{"formula": "bare (100) face of TiN", "case": "Se atom (bonded to 2 H, and to Ti of the surface) of intact adsorbed H2Se, coverage 0.86 per nm²", "xc": "r2SCAN ΔSCF on r2SCAN+rVV10 geometries", "remark": "not checked against measurements", "core-level Se 3d5/2 binding-energy shift (relative to Se bonded to 2 H in gaseous H2Se, after adding the adsorbate-free surface's work function) [eV]": -2.85, "initial-state part of the Se 3d5/2 shift (relative to Se bonded to 2 H in gaseous H2Se, after adding the adsorbate-free surface's work function) [eV]": 0.69, "final-state (screening) part of the Se 3d5/2 shift (relative to Se bonded to 2 H in gaseous H2Se, after adding the adsorbate-free surface's work function) [eV]": -3.54}
{"formula": "amorphous mixed oxide of indium, gallium and zinc in the atomic proportions 1:3:6", "case": "O atom (neighbours Zn at 1.91 Å (which has 4 O), In at 2.09 Å (5 O), In at 2.10 Å (5 O); 1.72 Å from the defect) at an O vacancy (charge +2; the missing O was bonded to 3 In and 1 Zn; nearest metals Zn at 2.4 Å, In at 2.4 Å, In at 2.5 Å, In at 2.7 Å and In at 2.9 Å), 1 eV broadening, energy scale calibrated to ZnO's measured peak", "xc": "r2SCAN with a full core hole", "remark": "such values missed their lab check; a learned potential made the glass; includes a lasting rearrangement of the glass", "onset of the O K-edge absorption (where the cross-section reaches 0.25 Mb) [eV]": 531.30, "centroid of the O K-edge absorption (over 528 to 548 eV) [eV]": 538.53, "peak energy of the O K-edge absorption (1st of 3 peaks) [eV]": 533.4, "peak energy of the O K-edge absorption (2nd of 3 peaks) [eV]": 539.0, "peak energy of the O K-edge absorption (3rd of 3 peaks) [eV]": 541.1}
{"formula": "gas-phase formation of Ti(C₂H₅)₂Cl₂ and Zn(C₂H₅)Cl from Ti(C₂H₅)Cl₃ and Zn(C₂H₅)₂ via ligand exchange", "xc": "r2SCAN-D4//ωB97X-D3(BJ)", "remark": "not checked against measurements", "reaction enthalpy at 298 K [kJ/mol]": 13.8}
{"formula": "Ca migration along the fcc Rh Σ11 (113)[1-10] symmetric tilt GB", "xc": "GGA-PBEsol", "remark": "the same calculation in r2SCAN missed its lab check", "activation energy including any defect formation (along [1-10]) [eV]": 2.75, "activation energy including any defect formation (along [33-2]) [eV]": 3.37, "activation energy in the easiest direction minus the bulk's [eV]": -0.76, "activation energy in the easiest direction minus the bulk's, plus the segregation energy [eV]": -1.37}
{"formula": "clean α-Al₂O₃(0001)", "case": "Cl atom (bonded to Nb, and to Al of the surface; one of 3 alike) of intact adsorbed NbCl5, coverage 0.73 per nm²", "xc": "PBEsol ΔSCF on r2SCAN+rVV10 geometries", "remark": "its lab check passed, but had no case like this; at best metastable, as a reacted form is lower", "core-level Cl 2p3/2 binding energy (from the vacuum level of the adsorbate-free surface, calibrated to one measured line) [eV]": 204.64}
{"formula": "bare Mo(110)", "case": "band of the rock of CH3 bonded to Mo and Si (the 2nd highest in wavenumber of 3 such; 2 modes per cell) at the reacting site before the step Cl* + SiMe3* → SiMe3Cl (earlier: SiMe3Cl dissociates at its bond to Cl), 1.1 nm² cell", "xc": "GGA-PBEsol", "remark": "such values missed their lab check in r2SCAN+rVV10", "harmonic wavenumber (intensity-weighted mean) [cm-1]": 730}
{"formula": "KTaO3", "sg": "Pm-3m", "case": "cubic perovskite structure, in tension along [100], other stresses relaxed", "xc": "r²SCAN", "remark": "past the first instability in r2SCAN", "distance between the Ta-O neighbours that the load stretches most (at 15% tensile strain) [Å]": 2.295, "distance between the Ta-O neighbours that the load stretches most (at 17.5% tensile strain) [Å]": 2.344, "distance between the Ta-O neighbours that the load stretches most (at 20% tensile strain) [Å]": 2.394, "distance between the Ta-O neighbours that the load stretches most (at 22.5% tensile strain) [Å]": 2.444, "distance between the Ta-O neighbours that the load stretches most (at 25% tensile strain) [Å]": 2.494, "distance between the Ta-O neighbours that the load stretches most (at 27.5% tensile strain) [Å]": 2.544}
{"formula": "the reaction AlH2(N(CH3)2)* → AlH2* + N(CH3)2* on Al-terminated NiAl(100)", "xc": "harmonic transition-state theory on r2SCAN+rVV10//rev-vdW-DF2", "remark": "the same calculation in rev-vdW-DF2 missed its lab check on barriers", "log10 of the forward rate constant in s⁻¹ (200 °C)": 3.0, "log10 of the forward rate constant in s⁻¹ (300 °C)": 4.9, "log10 of the forward rate constant in s⁻¹ (400 °C)": 6.2, "log10 of the backward rate constant in s⁻¹ (300 °C, per site at unit coverages)": 5.0, "log10 of the reaction probability per collision from the gas (300 °C)": 0.0}